B1 N2 Sc1 in P3m1, No. 156 by PBEsol (remark: without LO-TO splitting) -> highest zone-center phonon 1065 cm-1
L10 AuCu in P4/mmm, No. 123, +1% biaxial strain in the (001) plane, other dimensions held by PBE+SOC -> density of states within about 0.2 eV of the Fermi level 0.307 states/eV per atom
Br6 Cs2 Pb1 Sn1 in Fm-3m, No. 225 by r2SCAN -> lattice constant a 11.76 Å, density 4.370 g/cm³, mean distance to the nearest neighbour 3.167 Å, shortest distance from Cs to its first shell of neighbours 4.159 Å, longest distance from Cs to its first shell of neighbours 4.159 Å
AlB7N6P2 in Pm, at 1 GPa by PBE+D3(BJ) -> density of states within about 0.4 eV of the Fermi level 0.118 states/eV per atom
Hf1 Lu1 in P-6m2, No. 187 by WC -> density of states within about 0.2 eV of the Fermi level 1.234 states/eV per atom, mean Fermi velocity 2.825 10⁵ m/s
Ge1 O4 Ti1 in Cmmm, No. 65 by PBEsol (remark: without LO-TO splitting) -> highest zone-center phonon 799 cm-1
Al1 Ga1 Sb2 in R3m, No. 160 by CHGNet 0.3.0+D3(BJ) (machine-learned potential) (remark: without LO-TO splitting) -> highest zone-center phonon 280 cm-1
CdHgTe2 in P3m1, -3% uniaxial strain along [11-20] by r2SCAN -> mean transverse strain 0.980 %
Li1 Rh1 Sc2 in Fm-3m, No. 225 by WC -> density of states within about 0.2 eV of the Fermi level 0.630 states/eV per atom, mean Fermi velocity 3.993 10⁵ m/s
Fe1 Mn1 Ni1 Pt1 in Pmmm, No. 47 by revPBE (remark: not the ground state) -> density of states within about 0.2 eV of the Fermi level 1.113 states/eV per atom, mean Fermi velocity 2.894 10⁵ m/s, spin polarisation near the Fermi level 24.49 %, largest spin moment on one atom 2.761 μB
In1 Na1 in Pmmn, No. 59 by PBEsol -> density of states within about 0.2 eV of the Fermi level 0.368 states/eV per atom
InCuGa2O4 in P-6m2, -0.8% biaxial strain in the (10-10) plane by PBE -> energy relative to the unstrained cell 1.621 meV/atom, mean in-plane stress, positive in tension -2.653 GPa